{"formula": "Sn3MgO4", "sg": "C2/m", "case": "freestanding sheet, 1 layer thick", "xc": "r²SCAN+D3(BJ)", "E_vac − E_CBM [eV]": 2.64}
{"formula": "(11-20)-oriented ordered Hg0.25Zn0.75S0.25Te0.75 surface", "sg": "P3m1", "case": "8.5-Å-thick slab", "xc": "DFT-HSE06", "E_vac − E_CBM [eV]": 3.51}